Ni(111) on top of Ga₂O₃(0001) (corundum structure) / r²SCAN+rVV10 / spacing: 2.00 Å
InSe/BiITe bilayer / r²SCAN+rVV10 with HSE06 band edges (remark: this method failed a lab check: barrier for holes) / hole barrier from the lower sheet into the upper: 0.660 eV
Sn(100) on a Nb₃Si₂(100) substrate, lattice match 3 / r²SCAN+rVV10 / work of separation: 2.53 J/m² / shortest distance across: 2.68 Å / contact potential: 0.607 eV
film of TiSi₂ on Ge(111) / DFT (r2SCAN) / interface energy: 1.51 J/m²
Pnnm In4Te3(010) on F-43m YNiBi(110) / r²SCAN+rVV10 with HSE06 band edges / valence offset (film less substrate): -0.264 eV / conduction offset (film less substrate): -0.0165 eV
LiPd(101̄0) on a PaAs₂(001) substrate / r²SCAN+rVV10 / work of separation: 2.52 J/m² / shortest distance across: 2.48 Å / contact potential: -0.206 eV
AlPO₄(0001)/cubic C(111) interface / r²SCAN+rVV10 with HSE06 band edges / valence offset (film less substrate): -1.81 eV / conduction offset (film less substrate): 0.723 eV
In(110) on a Rh(111) substrate, lattice match 2 / r²SCAN+rVV10 / work of separation: 3.08 J/m² / shortest distance across: 2.62 Å / contact potential: -1.21 eV
IrF₃(0001)/InF₃(0001) interface / r²SCAN+rVV10 with HSE06 band edges / valence offset (film less substrate): 4.26 eV / conduction offset (film less substrate): 1.05 eV
F-43m YNiSb(100) on I41/amd ThCl4(001) / r²SCAN+rVV10 with HSE06 band edges / valence offset (film less substrate): 4.58 eV / conduction offset (film less substrate): -0.0951 eV
In₀.₂₅Ga₀.₇₅As₀.₄₃₇₅P₀.₅₆₂₅/In₀.₃₇₅Al₀.₅Ga₀.₁₂₅As heterojunction on In₀.₂₅Al₀.₇₅As(001) / HSE06 with spin–orbit coupling / electron barrier from the first layer into the second: 0.125 eV / hole barrier from the first layer into the second: 0.0930 eV / theoretical first layer's gap: 1.31 eV / theoretical second layer's gap: 1.53 eV
Pnma GdAlO3(100) on Pca21 HfO2(110) / r²SCAN+rVV10 with HSE06 band edges (remark: 4f levels left out) / valence offset (film less substrate): -0.253 eV / conduction offset (film less substrate): 0.543 eV